* AlGa3P2As2 (I4/mmm): WC (remark: doubtful: it includes the strain energy of another functional's geometry) enthalpy of mixing ΔH_mix from the P4/mmm end members Al2PAs and Ga2PAs 9.180 meV atom⁻¹